Calculated properties

Calculations on potassium substituting for gallium in wurtzite GaN (spin-polarized, total moment 1 μB at charge state -1 and 0 μB at charge state -2) with HISS + one-dimensional multiphonon theory with HSE06 coupling (remark: from an extrapolated curve; other routes probably dominate; such values missed their lab check badly, and real capture can be far faster) yield a direct multiphonon hole capture cross-section at 300 K, charge state -2 of 1.3e-19 cm². Calculations on a vacancy on the oxygen sublattice next to aluminum substituting for zinc in InGaZnO4 (indium gallium zinc oxide) in P2/m (with an ordered cation distribution, O site with local environment 3 In + 1 Zn, mean neighbour distance 2.12 Å, net spin moment 1 μB when the charge is +2 and 0 μB when it is +1, in a metastable geometry when it is +1) with HISS + one-dimensional multiphonon theory with HSE06 coupling (remark: one charge is never the lowest (negative U); the pair isn't bound at some charges; near or past the s-wave limit, so it only shows fast capture; such values missed their lab check badly, and real capture can be far faster) yield a direct NMP electron capture cross section, 300 K, charge state +2 of 9.3e-12 cm². With DD-r2SCAN + one-dimensional multiphonon theory with HSE06 coupling, we obtain for Al on Hf's site next to interstitial H in monoclinic HfO2 in P21/c (net spin 1 μB at charge +1 and 0 μB at charge 0) (remark: the same atoms are lower as another defect; the host also self-traps holes; from an extrapolated curve; such values missed their lab check badly, and real capture can be far faster) a direct multiphonon hole capture cross-section at 300 K, charge state 0 of 5.4e-15 cm². Calculations on an interstitial gold atom in corundum (Al2O3) (spin-polarized, total moment 1 μB at charge state 0 and 0 μB at charge state -1) with HSE06 + one-dimensional multiphonon theory (remark: one charge is never the lowest (negative U); one vibration describes it poorly; depends on where the coupling is taken; such values missed their lab check badly, and real capture can be far faster) yield a direct NMP electron capture cross section, 300 K, charge state 0 of 4.9e-17 cm², a direct NMP electron capture cross section, 150 K, charge state 0 of 4.1e-17 cm², a direct NMP electron capture cross section, 450 K, charge state 0 of 8.1e-17 cm², a direct multiphonon electron capture coefficient at 300 K for the defect in charge state 0 of 9.3e-10 cm³/s and an Ea of the electron capture cross section around 300 K, defect initially in charge state 0 of 0.02 eV. With HISS + one-dimensional multiphonon theory with HSE06 coupling, we obtain for an interstitial molybdenum atom in diamond cubic Si (spin-polarized, total moment 1 μB at charge state +1 and 0 μB at charge state 0) (remark: from an extrapolated curve; other routes probably dominate; such values missed their lab check badly, and real capture can be far faster) a direct multiphonon hole capture cross-section at 300 K, charge state 0 of 1e-19 cm². With HISS + one-dimensional multiphonon theory with HSE06 coupling, we obtain for vanadium substituting for silicon in beta-Si3N4 (spin-polarized, total moment 1 μB at charge state 0 and 2 μB at charge state -1) (remark: other routes probably dominate; depends on where the coupling is taken; such values missed their lab check badly, and real capture can be far faster) a direct multiphonon hole capture cross-section at 300 K, charge state -1 of 2.7e-21 cm². Calculations on a vacancy of O next to interstitial H in wurtzite ZnO in P63mc (net spin 0 μB at charge +3 and 1 μB at charge +2, in a metastable form at charge +2) with HISS + one-dimensional multiphonon theory with HSE06 coupling (remark: one charge is never the lowest (negative U); the pair isn't bound at some charges; from an extrapolated curve; near or past the s-wave limit, so it only shows fast capture; such values missed their lab check badly, and real capture can be far faster) yield a direct NMP electron capture cross section, 300 K, charge state +3 of 2.3e-11 cm². Calculations on iridium substituting for indium in zinc blende InP in F-43m (spin-polarized, total moment 2 μB at charge state 0 and 3 μB at charge state -1) with r2SCAN + one-dimensional multiphonon theory with HSE06 coupling (remark: the spin is unsure; such values missed their lab check badly, and real capture can be far faster) yield a direct NMP electron capture cross section, 300 K, charge state 0 of 1.1e-16 cm². Calculations on an interstitial fluorine atom next to a single vacancy in α-Ge (spin-polarized, total moment 0 μB at charge state +1 and 1 μB at charge state 0) with HSE06 + one-dimensional multiphonon theory (remark: the carrier changes its orbital on the way; from an extrapolated curve; other routes probably dominate; such values missed their lab check badly, and real capture can be far faster) yield a direct NMP electron capture cross section, 300 K, charge state +1 of 4.9e-22 cm², a direct NMP electron capture cross section, 450 K, charge state +1 of 6.5e-20 cm², a direct multiphonon electron capture coefficient at 300 K for the defect in charge state +1 of 1.2e-14 cm³/s and an Ea of the electron capture cross section around 300 K, defect initially in charge state +1 of 0.34 eV. With r2SCAN + one-dimensional multiphonon theory with HSE06 coupling, we obtain for mercury substituting for zirconium in monoclinic ZrO2 in P21/c (spin-polarized, total moment 0 μB at charge state +2 and 1 μB at charge state +1) (remark: the host also self-traps holes; such values missed their lab check badly, and real capture can be far faster) a direct multiphonon hole capture cross-section at 300 K, charge state +1 of 4.8e-20 cm². With HSE06 + one-dimensional multiphonon theory, we obtain for vanadium substituting for silicon in 4H-SiC (at the k site of Si, total magnetic moment 1 μ_B for q = 0 and 2 μ_B for q = -1) (remark: from an extrapolated curve; other routes probably dominate; such values missed their lab check badly, and real capture can be far faster) a direct multiphonon hole capture cross-section at 300 K, charge state -1 of 1.2e-22 cm², a direct multiphonon hole capture cross-section at 150 K, charge state -1 of 1.6e-22 cm², a direct multiphonon hole capture cross-section at 450 K, charge state -1 of 2.1e-22 cm², a direct multiphonon hole capture coefficient at 300 K for the defect in charge state -1 of 1.1e-15 cm³/s and an activation energy of the hole capture cross section near 300 K for charge state -1 of 0.01 eV. With HISS + one-dimensional multiphonon theory with HSE06 coupling, we obtain for lithium substituting for indium in bixbyite In2O3 in Ia-3 (6-coordinate In site, mean In–O bond length 2.19 Å, spin-only moments 1 μB (charge -1) and 0 μB (charge -2)) (remark: one charge is never the lowest (negative U); other routes probably dominate; such values missed their lab check badly, and real capture can be far faster) a direct NMP electron capture cross section, 300 K, charge state -1 of 7.1e-19 cm². Calculations on a vacancy on the silicon sublattice next to gallium substituting for silicon in zinc blende SiGe (ordered compound, not a random alloy, M_tot(q = -2) = 1 μB, M_tot(q = -3) = 0 μB) with HSE06 + one-dimensional multiphonon theory (remark: the same atoms are lower as another defect; the pair isn't bound at some charges; such values missed their lab check badly, and real capture can be far faster) yield a direct NMP electron capture cross section, 300 K, charge state -2 of 2e-18 cm², a direct NMP electron capture cross section, 150 K, charge state -2 of 3.6e-19 cm², a direct NMP electron capture cross section, 450 K, charge state -2 of 4e-18 cm², a direct multiphonon electron capture coefficient at 300 K for the defect in charge state -2 of 4.1e-11 cm³/s and an Ea of the electron capture cross section around 300 K, defect initially in charge state -2 of 0.05 eV. With HSE06 + one-dimensional multiphonon theory, we obtain for Os on Si's site in α-quartz SiO2 in P3221 (net spin 3 μB at charge -1 and 2 μB at charge -2, in a metastable form at charge -1) (remark: the repulsion is overstated; depends on where the coupling is taken; such values missed their lab check badly, and real capture can be far faster) a direct NMP electron capture cross section, 300 K, charge state -1 of 9.9e-22 cm², a direct NMP electron capture cross section, 150 K, charge state -1 of 2.6e-23 cm², a direct NMP electron capture cross section, 450 K, charge state -1 of 7.2e-21 cm², a direct multiphonon electron capture coefficient at 300 K for the defect in charge state -1 of 1.7e-14 cm³/s and an Ea of the electron capture cross section around 300 K, defect initially in charge state -1 of 0.13 eV.